Simulation summary

According to r2SCAN meta-GGA, orthorhombic CdAsP [Pna2₁] has an electronic permittivity by r2SCAN of 9.64. At the r2SCAN meta-GGA level, the (010) surface of Mg3In2S6 [C2/m] shows a surface energy of 0.50 J/m². At the r2SCAN meta-GGA level, orthorhombic NdGeSi [Imma] (remark: 4f moments left out) shows a net magnetic moment of 0.00 μB per atom. According to Meep, on r2SCAN, Nd2Rh3Al9 [Cmcm] has a wire-grid extinction ratio at 365 nm of 35.7 dB and a wire-grid transmittance at 365 nm of 65 %. According to HSE06 hybrid DFT, orthorhombic Sc₂Ba₂O₅ [Ima2] has a theoretical least direct gap of 4.32 eV, a density of 5.05 g/cm³ and an energy above competing phases of 23 meV/atom. According to r2SCAN meta-GGA, a (101̄1)-oriented trigonal GdLa₂O₃ surface [P3̄m1] has a surface energy of 1.02 J/m². At the r2SCAN+rVV10 level, orthorhombic GaSCl [Pca2₁] shows a shear modulus of 15 GPa and a Young's modulus of 37 GPa. According to r2SCAN meta-GGA, hexagonal SnZnLa [P6₃/mmc] has a net magnetic moment of 0.00 μB per atom. At the r2SCAN+rVV10 level, orthorhombic InGeAs [Imm2] shows a net magnetic moment of 0.00 μB per atom. According to r2SCAN meta-GGA, BiMg2O2(PO4) [Pnma] (remark: without LO-TO splitting) has a highest zone-center phonon frequency of 1149 cm⁻¹. At the r2SCAN meta-GGA level, a (110)-oriented tetragonal Zn₂Cu₄Y surface [I4/mmm] shows a surface energy of 1.35 J/m². According to r2SCAN meta-GGA, orthorhombic WZr₃N₆ [Cmc2₁] has a lattice thermal conductivity along a at 300 K by the Boltzmann equation in r2SCAN of 7.06 W/(m K), a lattice thermal conductivity along b at 300 K by the Boltzmann equation in r2SCAN of 4.63 W/(m K), a lattice thermal conductivity along c at 300 K by the Boltzmann equation in r2SCAN of 7.74 W/(m K), a free path beyond which half of the heat is carried at 300 K by the Boltzmann equation in r2SCAN of 45.2 nm, a mean lattice thermal conductivity with one isotope of each element at 300 K by the Boltzmann equation in r2SCAN of 6.52 W/(m K) and a share of the heat-carrying phonons' scattering that is by four-phonon collisions at 300 K by the Boltzmann equation in r2SCAN of 3.0 %. According to Boltzmann equation in r2SCAN, rhombohedral CsSn₂As₃O₁₂ [R3̄] (temperature: 300) has a mean lattice thermal conductivity at 300 K by the Boltzmann equation in r2SCAN of 1.83 W/(m K), a mean width of the phonons, as a share of their frequency, at 300 K by the Boltzmann equation in r2SCAN of 2.80 % and a share of the lattice thermal conductivity that is tunnelling between modes at 300 K by the Boltzmann equation in r2SCAN of 25.00 %. According to r2SCAN meta-GGA, ZrSn2O6 [P42/mnm] has a lattice thermal conductivity in its best direction at 300 K by the Boltzmann equation in r2SCAN of 29.79 W/(m K). At the r2SCAN meta-GGA level, TiMoAs2 [Pmc21] shows a bulk modulus of 143 GPa. At the AMSET without the carriers' screening of phonons (r2SCAN's bands fitted to HSE06's, with spin-orbit coupling) level, chalcopyrite NaPN₂ shows a share of polar phonons in the pure crystal's scattering of electrons at 300 K of 79 %, a ratio of the best axis's peak power factor with electrons at 300 K by AMSET to the worst axis's at that doping of 1.8, a peak power factor with electrons at 300 K by AMSET along the best axis of 2.5 μW/(cm K²), a conductivity with 10¹⁹ electrons per cm³ at 300 K by AMSET of 31 S/cm and a mobility with 10¹⁹ electrons per cm³ at 300 K by AMSET of 20 cm²/(V s). At the r2SCAN meta-GGA level, the (102) surface of LaNiCuSn2 [P4/nmm] (no spin) (remark: perhaps lowered by a distortion) shows a surface energy of 1.09 J/m². At the r2SCAN meta-GGA level, a (001)-oriented orthorhombic In₂Y₅O₂ surface [Imma] shows a surface energy of 0.98 J/m². According to r2SCAN+rVV10, CuAsSe [Pnma] has a net magnetic moment of 0.00 μB per atom. According to Boltzmann equation in r2SCAN+U, Sr2Mn(CO3)F5 [P21/c] (remark: without scattering by spins) has a ratio of the lattice thermal conductivity in r2SCAN+U at 300 K in the best direction to that in the worst of 1.21, a lattice thermal conductivity in r2SCAN+U at 300 K in the worst direction of 1.00 W/(m K) and a mean lattice thermal conductivity at 300 K by the Boltzmann equation in r2SCAN+U of 1.08 W/(m K). According to r2SCAN meta-GGA, rhombohedral GdCaO₂ [R3̄m] has a volume of 14.1 Å³ per atom. At the DFT (PBEsol) level, Y2Os5P2 [P4/mmm] shows a formation energy of -0.27 eV per atom. At the r2SCAN meta-GGA level, a (001)-oriented orthorhombic GaMo₅C₂ surface [Immm] shows a work function of 4.47 eV. At the r2SCAN meta-GGA level, rhombohedral Ni₃Mg₂Si [R3̄m] shows a density of 5.41 g/cm³, an energy above competing phases of -35 meV/atom, a cohesive energy of 4.12 eV/atom and a states at Fermi level of 0.37 per eV per atom. At the HSE06 hybrid DFT level, monoclinic Al₂Cu₂Se₃S [C2] shows a theoretical least direct gap of 2.51 eV and a theoretical band gap with spin-orbit coupling of 2.48 eV. According to r2SCAN with independent particles and HSE06's gap, at long wavelengths, CdBe4Te5 [I-4] (gap: HSE06, wavelength: 589, thickness: 500) has a long-wave refractive index by independent particles of 2.652 and a long-wave birefringence by independent particles of 0.013. At the r2SCAN+U+rVV10 level, triclinic TiICl₂ [P1̄] (remark: without scattering by spins) shows a lattice thermal conductivity along a at 300 K by the Boltzmann equation in r2SCAN+U of 2.38 W/(m K), a lattice thermal conductivity along b at 300 K by the Boltzmann equation in r2SCAN+U of 2.97 W/(m K), a lattice thermal conductivity along c at 300 K by the Boltzmann equation in r2SCAN+U of 1.05 W/(m K), a mean lattice thermal conductivity with one isotope of each element at 300 K by the Boltzmann equation in r2SCAN+U of 2.03 W/(m K) and a lattice thermal conductivity in its best direction at 300 K by the Boltzmann equation in r2SCAN+U of 3.08 W/(m K). According to r2SCAN meta-GGA, trigonal In₃Ni₂ [P3̄m1] has a density of 8.72 g/cm³, an energy above competing phases of -20 meV/atom, a cohesive energy of 3.52 eV/atom and a states at Fermi level of 0.31 per eV per atom. According to r2SCAN meta-GGA, a (100)-oriented orthorhombic CdHg₂S₃ surface [Imm2] has a surface energy of 0.32 J/m². According to r2SCAN+rVV10, Ni3Bi2Se2 [C2/m] has a density of 9.33 g/cm³, an energy above competing phases of -10 meV/atom, a cohesive energy of 3.83 eV/atom and a states at Fermi level of 0.31 per eV per atom. Experimentally, Ni3Bi2Se2 (C2/m) has a density of 9.21 g/cm³ (Bi2Ni3S2 type (parkerite), single crystal, X-ray density, X-ray diffraction). According to r2SCAN meta-GGA, a (041)-oriented orthorhombic Al₄ThSi₂ surface [Cmmm] has a work function of 3.83 eV. According to a calculation of effective masses (r2SCAN on HSE06's structure, without spin-orbit coupling), orthorhombic VMg₂N₃ [Cmc2₁] has a density-of-states mass of the electrons of 1.60 mₑ, a density-of-states mass of the holes of 3.68 mₑ, a mean hole mass of 1.61 mₑ, an electrons' least distance to the next band, among the states near their edge of 0.09 eV, an electron mass in the lightest direction of 0.75 mₑ and an electron mass in the heaviest direction of 3.17 mₑ.